{"formula": "Sr3Tm2Si5", "sg": "P21/m", "xc": "r2SCAN", "density [g/cm³]": 4.92, "energy above competing phases [meV/atom]": 34, "states at Fermi level [per eV per atom]": 0.41}
{"formula": "magnesium carbodiimide", "sg": "Pnma, no. 62", "xc": "r2SCAN+rVV10", "volume [Å³ per atom]": 10}
{"formula": "RbCdInBi2", "sg": "Cmme", "case": "(010) surface", "xc": "r2SCAN", "work function [eV]": 2.2}
{"formula": "Rb3SeS2", "sg": "Immm", "xc": "a fit to the RPA's screening (on r2SCAN's bands)", "inverse range of the screening [Å⁻¹]": 1.15}